Formula, System, Method, Remark, "Energy of the transition state less that on the clean surface, both relative to the gas [eV]"
splitting of Ru(CO)₄* into Ru(CO)₃* and CO* on the (0001) face of ruthenium with preadsorbed oxygen at 5.9 × 10¹⁴ cm⁻², A = 1.02 nm², RPBE//rev-vdW-DF2, "the layer rearranges into a higher form than its reference, and a lower one may exist; the clean surface's value is doubtful", 1.17